Crystal & Space group & System & Functional & Result \\
\hline
BaSr3O3 & Imm2 & -1% biaxial strain in the (001) plane & GLLB-SC & calculated min. direct gap 1.275 eV \\
Mg$_{2}$Zn$_{2}$SeTe$_{3}$ & P$\bar{4}$m2, No. 115 & - & PBEsol0 & calculated min. direct gap 3.129 eV; median of the optical transition energies 6.367 eV \\
Li3AgY4Se8 & P-3m1 & - & AM05 & calculated min. direct gap 1.067 eV \\
SrTiF$_{6}$ & Fm$\bar{3}$m, No. 225 & - & HSE06 & calculated min. direct gap 7.082 eV \\
RbAgSiCl6 & P312 & at 4 GPa & DD-r²SCANH & calculated min. direct gap 5.962 eV; median of the optical transition energies 13.15 eV \\
In$_{4}$GeP$_{2}$Te & I$\bar{4}$2m, No. 121 & - & HSE06 & calculated min. direct gap 0.579 eV; directionally averaged hole effective mass (harmonic mean) 0.110 mₑ \\
Hf$_{2}$Pd$_{2}$GaBi & P$\bar{4}$m2, No. 115 & - & SCAN & calculated min. direct gap 0.400 eV \\
Sc$_{2}$GaAlN$_{4}$ & I$\bar{4}$, No. 82 & -1.5% uniaxial strain along [110] & r²SCAN-L & calculated min. direct gap 3.001 eV \\